Compound  Space group  Case  Functional  Result
ScNi4Ga  F-43m, no. 216  neutral nickel vacancy defect, 24-atom cell  SCAN  density of states within about 0.4 eV of the Fermi level 0.768 states/eV per atom
La4CoBiSb  Amm2  -  r2SCAN  longitudinal speed of sound in a polycrystal 2.998 km/s; transverse speed of sound in a polycrystal 1.409 km/s; elastic Debye temperature 151.3 K